Calculated properties

molybdenum sesquioxide [R-3c] (element: Mo) was studied in r²SCAN, with a core hole, where its average Mo 3d5/2 binding energy (core-hole method) equals 228.60 eV and its maximum Mo 3d5/2 BE difference between sites equals 0.00 eV.